Simulation summary

Within DFT (r2SCAN), RbTlWO4 (C2) is found to have an ion-clamped dielectric constant of 3.15, a lowest optical phonon frequency at Γ of 27 cm-1 and a highest Γ-point phonon frequency including LO–TO splitting of 943 cm-1.